Q: What does HSE06 give for In₂Se (diindium selenide) (space group R3̄m, No. 166)?
A: The density of states within about 0.2 eV of the Fermi level is 0.270 states/eV per atom.

Q: What does mBEEF give for GaTi₆Sb (space group Pm3̄, No. 200)?
A: The density of states within about 0.2 eV of the Fermi level is 1.445 states/eV per atom.

Q: What does LDA give for NbMo3 (space group Immm)?
A: The density of states within about 0.2 eV of the Fermi level is 0.509 states/eV per atom and the mean Fermi velocity is 7.205 10⁵ m/s.

Q: What does r2SCAN+rVV10 give for Pt₃Mo (space group I4/mmm, No. 139)?
A: The density of states within about 0.2 eV of the Fermi level is 0.709 states/eV per atom and the mean Fermi velocity is 4.636 10⁵ m/s.